Simulation summary

Formula  Space group  System  Functional  Result
ordered GaP0.25As0.75  Amm2  uniaxial strain ∥ [100]: +2.4%  GFN1-xTB (tight binding)  strain energy per atom 3.284 meV/atom; σ (uniaxial, tension positive) 1.844 GPa
ordered Zr0.5Ti0.5Se2  I-4m2  +3% equibiaxial strain in (001)  LDA  strain energy per atom 23.63 meV/atom; average of the two in-plane principal stresses (tension taken as positive) 5.316 GPa